Computed values

Compound  Symmetry  System  Method  Work function [eV]
hexagonal Y$_5$Ge$_3$(0001)  P6$_3$/mcm, No. 193  -  r2SCAN  2.3
tetragonal SrN$_2$(3 1 0)  I4/mmm, No. 139  -  r2SCAN  1.9
monoclinic AlCoSi(0 1 1)  P2$_1$/m, No. 11  without spin polarization  r2SCAN  4.4
cubic CrGe(2 1 0)  P2$_1$3, No. 198  -  r2SCAN  4.5
Sc2Ni2Sn  Cmmm  (131) surface, no spin  r2SCAN  3.9
cubic Pb$_{13}$Ir$_4$Sr$_3$(1 0 0)  Pm$\bar{3}$n, No. 223  -  r2SCAN  3.4
Heusler SnMnRh$_2$(3 3 1)  -  -  r2SCAN  4.3
YCu4Al  Cmmm  (201) surface  r2SCAN  4.0
C15b Ni$_5$Zr(1 0 0)  -  -  r2SCAN  4.7
Fe3Al2Si4  Cmcm  (131) surface, no spin  r2SCAN  4.4
TiNb2C3  C2/m  (10-1) surface  r2SCAN  3.6
TiV5  C2/m  (101) surface  PBEsol  3.8
tetragonal In$_5$NiCa(1 1 2)  P4/mmm, No. 123  without spin polarization  r2SCAN  3.9
tetragonal MoHfN(0 0 1)  P4/nmm, No. 129  -  r2SCAN  3.0
tetragonal TiZrAs(1 1 0)  I4/mmm, No. 139  -  r2SCAN  3.7
Mn2VAl  Fm-3m  (210) surface  r2SCAN  4.0
tetragonal GaNi$_5$As(1 1 3)  P4/mmm, No. 123  without spin polarization  r2SCAN  4.9
monoclinic RhNi$_2$Ca$_4$C$_5$(1 0 0)  C2/m, No. 12  without spin polarization  r2SCAN  2.0
tetragonal FeMn$_2$(1 0 3)  I4/mmm, No. 139  -  r2SCAN  4.3
Ni2In-type NiMnGe(0001)  -  -  r2SCAN  3.8
hexagonal InNbHfC(10$\bar{1}$0)  P6$_3$mc, No. 186  -  r2SCAN  4.0
Magnéli phase V$_3$O$_5$(3 1 0)  P2/c, No. 13  -  r2SCAN  4.5
Ti5CuSb3  P63/mcm  (0001) surface  r2SCAN  3.5
monoclinic Ru$_2$Mo(1 0 1)  C2/m, No. 12  -  r2SCAN  4.5